* O vacancy near the amorphous Al$_{2}$O$_{3}$/amorphous InGaZn$_{4}$O$_{7}$ interface, interface 1, depth 6.4 Å into a-InGaZn$_{4}$O$_{7}$, CN(Ga) = 1, CN(In) = 1, CN(Zn) = 2: TASK (remark: one site in one model; shallow levels aren't counted; a lower structure may be missing) stable charge state at the a-InGaZn$_{4}$O$_{7}$ VBM 2 e, thermodynamically stable charge state for E$_{F}$ at the a-InGaZn$_{4}$O$_{7}$ CBM 0.00 e
* step-and-terrace 4H-SiC(0001) surface, H-covered, with a step height of one bilayer, reaction H* + H* → H2(g) (recombinative desorption) at two neighbouring atoms of a step's edge (C-H and C-H), slab model with a 2.62 nm² lateral cell: HSE06-D3(BJ)//r2SCAN+rVV10 (remark: r2SCAN+rVV10 missed its lab check on barriers; a higher saddle may lie on the way; a spin crossing wasn't calculated; its electronic state is in doubt; the saddle covers only part of the step) reverse barrier height with respect to the products in their adsorbed state 0.39 eV
* clean (010) face of orthorhombic NiSi (Pnma, shortest axis b), surface Si atom (bonded to 4 Ni and Si, and to C of the adsorbate; level with the adsorbate-free surface's top heavy atom; one of 2 alike) beside reacted hexafluorobutadiene (split into C4F5 (on Ni and Si) and F (on Si)), adsorption density 0.89 nm⁻²: r2SCAN+rVV10 (remark: the thin slab distorts; the surface is metastable, as it has a lower form; other products may be lower) Si-Ni bond length (min) 2.30 angstrom, max. Si-Ni bond distance 2.36 angstrom, Si–Si bond length 2.54 angstrom, substrate–adsorbate bond distance d(Si–C) 1.98 angstrom
* fluorite-type AuGa$_{2}$, orientation-averaged, single crystal, diffuse surface scattering (p = 0): r2SCAN + SOC + a Boltzmann size-effect model (remark: not checked against measurements; its bulk resistivity comes from a calculation that missed its lab check) resistivity of a 5 nm wide square wire at 295 K 33.4 μΩ cm, resistivity of a 10 nm wide square wire at 295 K 22.1 μΩ cm, resistivity of a 20 nm wide square wire at 295 K 16.4 μΩ cm, resistivity of a 50 nm wide square wire at 295 K 13.0 μΩ cm
* clean (0001) facet of Ru, reaction [S]* + Hf(NMe2)4 → NMe2* + [S]Hf(NMe2)3* (Hf(NMe2)4 = tetrakis(dimethylamido)hafnium) at a full inhibitor layer of benzenethiol (bound by PhSH → C6H5* + S* + ½ H2; 1.9 per nm²), supercell area 1.57 nm², p$_{gas}$ = 10 Pa: transition-state theory on r2SCAN+rVV10 (remark: not checked against measurements; from a constrained structure, not a true saddle; the product can fall back, so it assumes a further step that takes 1 s; with estimated vibrations) log10(r$_{net}$ / s⁻¹) per site at 150 °C, competing reactions neglected -26.7, log10(r$_{net}$ / s⁻¹) per site at 250 °C, competing reactions neglected -25.4, log10(r$_{net}$ / s⁻¹) per site at 350 °C, competing reactions neglected -24.5
* gaseous SiMe2(SiH3), name: dimethyl(silyl)silicon: ωB97X-D3(BJ) Hirshfeld charge of the silicon centre 0.19 e, Hirshfeld charge on each CH3 ligand -0.07 e, q$_{Hirshfeld}$(SiH3) -0.05 e, Hirshfeld spin population on the central Si atom 0.73, Hirshfeld spin population on each methyl ligand 0.07, Hirshfeld spin population on the SiH₃ ligand 0.12
* NH$_{3}$/IrAl(110), Al/Ir-terminated surface, slab area 1.02 × 10⁻¹⁴ cm² per cell: rev-vdW-DF2 eΦ at an adsorbate coverage of 1.0 per nm² 4.24 eV, layer-averaged Bader charge of the adsorbates at a surface density of 1.0 nm⁻² -0.04 e, eΦ at an adsorbate coverage of 2.0 per nm² 3.52 eV, layer-averaged Bader charge of the adsorbates at a surface density of 2.0 nm⁻² 0.04 e, eΦ at an adsorbate coverage of 2.9 per nm² 3.05 eV, layer-averaged Bader charge of the adsorbates at a surface density of 2.9 nm⁻² 0.04 e
* Sn(C$_{2}$H$_{4}$NO$_{2}$)(H$_{2}$O)$_{2}$⁺ (aq), seesaw, singlet, ligand bound by 1 amine N and 1 carboxyl O; ligand, in any protonation state: glycinate: B3LYP-D4/C-PCM with 12 explicit outer waters Sn–N(ligand amine) distance (mean) 2.300 angstrom, ⟨r(Sn–O_carboxyl)⟩ 2.341 angstrom, average Sn–OH₂ bond length 2.344 angstrom, number of H-bonds donated to outer-shell waters 6, number of H-bonds accepted by the solute from the outer waters 3
* monoclinic Cu$_{5}$Sn$_{2}$Te$_{7}$ (C2, no. 5), r2SCAN-optimized geometry with lattice parameters b < c < a: PBEsol + Boltzmann transport with a constant mean free path (remark: not checked against measurements; without dispersion, so weakly bound layers or chains may lie too far apart) orbital contribution to the transverse MR ratio (3-axis avg., B·λ = 100 T·nm) 2.6 %, orbital contribution to the transverse MR ratio (3-axis avg., B·λ = 1000 T·nm) 54 %, longitudinal orbital MR ratio [ρ(B) − ρ(0)]/ρ(0) at Bℓ = 100 T nm, three-axis mean 1.7 %, longitudinal orbital MR ratio [ρ(B) − ρ(0)]/ρ(0) at Bℓ = 1000 T nm, three-axis mean 29 %
* amorphous 5:1:3 indium-gallium-zinc oxide, Zn atom (bonded to 3 O; to 4 O without the defect; 2.38 Å from the defect) at an O vacancy (charge +2; the missing O was bonded to 1 Ga and 2 Zn; nearest metals Zn at 2.4 Å, Ga at 2.5 Å, Zn at 2.7 Å, Zn at 3.0 Å and Zn at 3.4 Å): LAK on r2SCAN geometries (remark: such values missed their lab check; a learned potential made the glass; includes a lasting rearrangement of the glass) electric quadrupole interaction constant C_Q(⁶⁷Zn) 57.6 MHz
* Cr interstitial impurity inside a free-standing trigonal-prismatic (2H) WSe$_{2}$ monolayer: r2SCAN+rVV10 (remark: the same atoms are lower as another defect; such values missed their lab check) (0/−1) level relative to the valence band maximum 1.64 eV, (0/−1) level's depth below the conduction band minimum 0.06 eV, ε(0/-1) − E$_{vac}$ -3.70 eV
* α-cristobalite SiO$_{2}$(101) surface with 4.9 single silanol groups per nm², O atom (in Cl3H2HfO3Sn; bonded to H and Sn; accepting an H bond from O) of the adsorbed product of the step Sn-O-H* + HfCl4 → Sn-O-HfCl3* + HCl (earlier: SnCl4 binds at O-H and loses Cl as HCl, then H2O replaces the grafted group's Cl with OH, releasing HCl (three times)), adsorption density 0.61 nm⁻²: PBEsol ΔSCF on r2SCAN+rVV10 geometries (remark: not checked against measurements; the product may have lower forms) O 1s chemical shift referenced to the oxygen atom bonded to 2 H in the free H$_{2}$O molecule -1.28 eV
* Si, defect pair of a Fe interstitial defect and a substitutional B dopant, charge +1, spin 2, about Cs symmetry, nucleus: Si with 4 Si at 2.37 to 2.45 Å and 1 Fe at 2.49 Å, 2.49 Å from the atom with the most spin: PBEsol on HSE06 geometries Voronoi spin population of the atom 0.082 electrons
* gaseous GaH2Cl, name: chlorodihydridogallium: ωB97M-V//ωB97X-D3(BJ) Cl 3p component of the MO emptied upon vertical ionization 62 %, H 1s component of the MO emptied upon vertical ionization 32 %, Ga 4p component of the MO emptied upon vertical ionization 4 %, hole-orbital RMS radius (vertical ionisation) 1.9 angstrom
* the reaction Rh(EtCp)* + H* → Rh* + EtCpH* on Rh(211), EtCpH: 1-ethylcyclopentadiene: optB88-vdW//rev-vdW-DF2 (remark: this method puts whole depositions too far uphill) reaction energy with each species adsorbed separately 0.34 eV
* Ge (Fd-3m), in biaxial tension in (100), equal strains in the plane, free along its normal: DFT-r2SCAN average biaxial true stress at 12% equibiaxial strain 9.74 GPa, average biaxial true stress at 14% equibiaxial strain 10.3 GPa, average biaxial true stress at 16% equibiaxial strain 10.5 GPa, average biaxial true stress at 17.3% equibiaxial strain 10.7 GPa, average biaxial true stress at 18% equibiaxial strain 10.7 GPa, average biaxial true stress at 19% equibiaxial strain 10.4 GPa